Computed values

hydroxylated (-111) face of monoclinic-phase HfO2 bearing 2.3 terminal and 2.3 bridging OH groups per square nanometer, surface Hf atom (bonded to 6 O, and to N of the adsorbate; 1.5 Å below the adsorbate-free surface's top heavy atom; one of 2 alike) beside intact adsorbed Mo(NtBu)2(NMe2)2, adsorbed at an areal density of 0.57/nm² by r2SCAN ΔSCF on r2SCAN+rVV10 geometries (remark: its lab check passed, but had no case like this; its calibration, in a metal, may not carry over; less sure for a transition metal in a compound) → Hf 4f7/2 core-level binding energy (CLBE, from the surface's pre-adsorption vacuum level, aligned to one measured peak) 21.26 eV